With r2SCAN + dilute-defect thermodynamics with r2SCAN vibrations, we obtain for Ta_Al in tetragonal Al-Ta compound Al3Ta (I4/mmm) (Wyckoff site of multiplicity 2 (4/mmm) in the D022-ordered structure) (remark: not checked against measurements) a base-10 logarithm of the equilibrium number of defects per lattice site at 400 °C in the stoichiometric compound of -10.1, a lg cd at thermal equilibrium, 400 °C, +0.2 at.% Al off stoichiometry, cd per lattice site of -20.0 and a lg cd at thermal equilibrium, 400 °C, +0.2 at.% Ta off stoichiometry, cd per lattice site of -2.7.